DFT results

crystal, symmetry, system, theory, remark, result
MgIrB (magnesium iridium boride), P6_222, -, DFT (r2SCAN), -, D_calc 9.99 g/cm^3; E_hull (compound itself excluded from the hull) -1 meV/atom; energy of cohesion 5.50 eV per atom; total density of states (TDOS) at E_F 0.24 per eV per atom
NaFe47Ge16 (sodium iron germanide), I4/mmm, -, DFT (r2SCAN), -, elastic shear modulus 71 GPa; modulus of elasticity in tension 185 GPa
Sr3Ta4O12F2, R-3m, -, hybrid DFT (HSE06), -, enthalpy of formation -3.25 eV per atom
intermetallic CaPt3, Pm-3m, -, DFT (r2SCAN), -, atomic volume 16.8 Å³ per atom
ScCrTeO6, P-31c, neutral point defect V_O, hybrid DFT (HSE06), -, net magnetic moment of the vacancy supercell relative to the pristine supercell 0.00 μ_B
Cu2GeTe2S, Imm2, neutral point defect V_S, r2SCAN+rVV10, -, net magnetic moment of the vacancy supercell relative to the pristine supercell 0.00 μ_B
Mg40Zn7GeN32, Imm2, (100) facet, DFT (r2SCAN), -, γ_surf 1.17 J/m^2
intermetallic Hf3Cu4Ga4, Immm, -, DFT (r2SCAN), -, enthalpy of formation -0.41 eV per atom
monoclinic Dy2O3, -, -, DFT (r2SCAN), -, elongation ratio of the Wulff shape 1.03; equilibrium crystal shape (ECS) flatness 1.26; proportion of the equilibrium particle surface occupied by the dominant facet type 26 %; weighted surface energy γ̄ (Wulff shape) 1.12 J/m^2; ΔE_f (5 nm particle) -3.748 eV per atom; degree of sphericity of the equilibrium crystal habit 0.884
intermetallic MgSnBi2, I-42d, -, r2SCAN+rVV10, -, minimum swap energy ΔE_swap over pairs of unlike atoms 0.35 eV
HfTi2O6 (hafnium titanium oxide), C2/m, -, r2SCAN+rVV10, -, net magnetic moment μ 0.00 Bohr magnetons per atom
intermetallic V3W4Mo4, C2/m, (401) facet, DFT (r2SCAN), -, γ_surf 3.52 J/m^2
Li2Cu4S3 (lithium copper sulfide), C2/m, -, DFT (r2SCAN), -, enthalpy of formation -0.62 eV per atom
Ti2VO4 (titanium vanadium oxide), C2/m, -, r2SCAN+U, the magnetic order is undecided, net magnetic moment μ 0.71 Bohr magnetons per atom
spinel ZnSc2O4, -, (100) facet, r2SCAN+rVV10, -, CBM depth below vacuum (semi-local functional) 2.30 eV; depth of the valence band maximum below the vacuum level in semilocal DFT 5.95 eV
ErBi3O6 (erbium bismuth oxide), R-3, (10-10) facet, DFT (r2SCAN), perhaps lowered by a distortion, γ_surf 0.38 J/m^2